{"compound": "Si2Bi2O", "space_group": "I4/mmm", "system": "under an applied pressure of 3 GPa", "method": "PBE+D3(BJ)", "density of states within about 0.2 eV of the Fermi energy [states/eV per atom]": 0.363}
{"compound": "Fe4Co", "space_group": "Fmmm", "system": "applied [100]–[010] shear of +6.75%", "method": "DFT (PBEsol)", "remark": "doubtful", "density of states within about 0.2 eV of the Fermi energy [states/eV per atom]": 0.951}
{"compound": "Pd2Au3Cu2Si3", "space_group": "P2/m", "system": "under uniaxial strain of -0.8% in the [010] direction", "method": "DFT (PBEsol)", "density of states within about 0.2 eV of the Fermi energy [states/eV per atom]": 0.310, "energy relative to the unstrained structure [meV atom⁻¹]": 0.233, "uniaxial tensile stress (negative in compression) [GPa]": -0.624}
{"compound": "WC-type NbN", "system": "(0001)-plane biaxial strain: -1.5%", "method": "RPBE", "density of states within about 0.2 eV of the Fermi energy [states/eV per atom]": 0.100, "energy relative to the unstrained structure [meV atom⁻¹]": 11.45, "mean biaxial stress (tension positive) [GPa]": -11.28}